Calculated properties

[LDA] CsCl-type CoAl: computed band gap = 0.0 eV [observed: band gap = 0 eV (metallic, no gap)]